Simulation summary

With r²SCAN, we obtain for CZSiS (Cu2ZnSiS4) [Pc, No. 7] (under uniaxial strain of +1% in the [100] direction) a longest distance from Zn to its first shell of neighbours of 2.351 Å and a mean transverse strain of -0.239 %.
Calculations on Pt3Al [P-6m2] with WC yield a volume of 15 Å³ per atom.
With DFT-LDA, we obtain for NaHgBiBr3Cl3 [P1, No. 1] (remark: doubtful: it includes the strain energy of another functional's geometry) a formation energy of -1.1 eV per atom.
With r²SCAN, we obtain for the cadmium bromide CdBr3 [C2, No. 5] (remark: doubtful: it relaxed to a cell whose proportions differ from the given one's by over 8%) a volume of 36 Å³ per atom.